Calculated properties

| compound | space group | case | theory | remark | result |
|---|---|---|---|---|---|
| beta-Si₃N₄ (0001) with 6.0 OH and 6.0 NH groups per nm² | - | tetrakis(dimethylamido)hafnium adsorbed on a full inhibitor layer of (dimethylamino)trimethylsilane (bound by SiMe3(NMe2) + H* → SiC3H9* + C2H7N; 2.0 per nm²), A = 1.50 nm² per cell | rev-vdW-DF2//r²SCAN+rVV10 | not checked against measurements; the slab has a lower form | energy change on adsorption of the intact molecule (negative if bound) -0.46 eV |
| Ru(0001) (clean surface) | - | reaction Ru(EtCp)2 → C14H17Ru* + H* (by C-H scission; Ru(EtCp)2 = bis(ethylcyclopentadienyl)ruthenium) at a full inhibitor layer of trimethylamine (bound by NMe3 → C3H8N* + ½ H2; 3.2 per nm²), less one molecule per cell,, lateral cell area 1.57 nm², under 10 Pa of gas | transition-state theory on r²SCAN+rVV10 | not checked against measurements; with estimated vibrations | k_B T² d ln k/dT for the reaction from the adsorbed state at 250 °C 0.03 eV; log10 of the attempt frequency for reaction from the adsorbed state in s⁻¹ at 250 °C 12.8; common logarithm of the forward reaction rate coefficient (per second, from the adsorbed state) at 250 °C 12.5; log10 of the backward rate constant (s⁻¹) at 250 °C 7.6; log10 of the reaction probability at 250 °C 0.0 |
| dissociative ionization of gas-phase MoOBr₄ by electron impact to give MoBr₄⁺ + O + 2e⁻ | - | - | B2GP-PLYP-D3(BJ)//ωB97X-D3(BJ) | not checked against measurements | thermochemical threshold E_th(0 K) 13.09 eV |
| amorphous InGaZnO_x (In/Ga/Zn molar ratio 4/1/1) | - | O atom (bonded to 3 In and 1 Zn; 3.79 Å from the defect) at interstitial H (charge +1; as a hydroxyl; nearest metals Zn at 2.4 Å, In at 2.5 Å, In at 2.6 Å, In at 2.7 Å and In at 2.7 Å) | DFT (r2SCAN) | not checked against measurements; a learned potential made the glass; without the cell's charged background, about 0.2 eV higher per unit of positive charge; with the core hole its sign may differ | O 1s binding energy shift without final-state effects, relative to the O average in the defect-free film -0.07 eV; O 1s BE shift (initial state only, same atom, defective minus pristine) -0.12 eV |
| P6₃mc phase of ZnO with 1.39% of its zinc atoms replaced by indium (5.9×10²⁰ cm⁻³) | - | periodic charge-neutral doping, pristine r2SCAN lattice constants, SOC not included | DFT (r2SCAN) | the same calculation in HSE06 missed its lab check | Fermi energy E_F above the valence-band maximum (VBM) 2.018 eV; energy upshift ΔE of the fundamental absorption edge 0.873 eV; electron conductivity effective mass 0.401 m_0; unscreened Drude plasma energy 1.42 eV |
| Ga-Zn-O in the amorphous phase (Ga:Zn at. ratio 2:1) | - | Ga atom (bonded to 5 O; 3.54 Å from the defect) at interstitial H (charge -1; as H on metal; nearest metals Zn at 1.6 Å, Zn at 1.7 Å, Zn at 2.4 Å, Zn at 2.8 Å and Ga at 3.5 Å) | LAK on r²SCAN geometries | such values missed their lab check; a learned potential made the glass; usually not the lowest form at this charge; includes a lasting rearrangement of the glass | ⁷¹Ga C_Q -16.2 MHz |
| (-111) face of bare monoclinic HfO₂ | - | ordered monolayer of the amine C4H11N (R-NH2 → RNH2*, R = butyl), 4.58 molecules per square nanometre, with 2 in the computational cell | optB88-vdW on rev-vdW-DF2 geometries | not checked against measurements | reaction energy per molecule relative to the uncoated surface and gas-phase molecules (negative = favorable) -1.54 eV |
| bare Co(0001) slab | - | surface Co atom (bonded to 9 Co, and to B of the adsorbate; 0.1 Å above the adsorbate-free surface's top heavy atom; one of 2 alike) beside reacted B2H6 (split into B2H5 (on Co) and H (on Co)), adsorbate coverage of 1.19 per nm² | r²SCAN ΔSCF on r²SCAN+rVV10 geometries | its lab check passed, but had no case like this; its calibration, in a metal, may not carry over; other products may be lower; about the mean of a spin-split line | Co 2p3/2 core-level binding energy (CLBE, Fermi-level reference, aligned to one measured peak) 778.30 eV |
| Rh | Fm-3m | kink on the close-packed B-type step (triangular microfacet) on the (111) surface, no reconstruction, (9 11 5) vicinal surface with 7.7 Å wide terraces and a kink-kink distance of 6.7 Å, average for 9-fold coordinated Rh atoms (neighbors within 3.20 Å) | DFT (PBEsol) | - | outward displacement from the bulk position normal to the vicinal surface -0.05 Å; mean bond-length relaxation (d − d_bulk)/d_bulk -0.9 %; occupied d-band center relative to the Fermi level -2.63 eV |
| GaAs | F-43m | (111)[11-2] shear loading, all other σ_ij = 0 | RPBE | - | shear component of the Cauchy stress at an imposed shear strain of 21% 4.64 GPa; shear component of the Cauchy stress at an imposed shear strain of 24.5% 4.98 GPa; shear component of the Cauchy stress at an imposed shear strain of 28% 5.20 GPa; shear component of the Cauchy stress at an imposed shear strain of 31.5% 5.26 GPa; shear component of the Cauchy stress at an imposed shear strain of 35% 5.23 GPa; shear component of the Cauchy stress at an imposed shear strain of 38.5% 5.16 GPa |
| bcc Mo(001) / fcc Ir(001) junction | - | bottom-up sequence, lattice matching 10:13 (surface cells), largest strain 0.8%, in-plane rotation of close-packed rows 15° per successive crystal | DFT (r2SCAN) | this method missed its lab check; an idealized interface; it has moments that may be an artifact | W_ad (Ir on Mo) 5.17 J/m2 |
| isolated system of one neutral sulfur atom and one neutral scandium atom | - | pair energy minus the sum of the isolated-atom energies, lowest state found | scalar-relativistic Hartree-Fock | not checked against measurements | interaction energy ΔE_int at 1.6 Å 5.151 eV; interaction energy ΔE_int at 1.8 Å -0.003 eV; interaction energy ΔE_int at 2 Å -2.027 eV |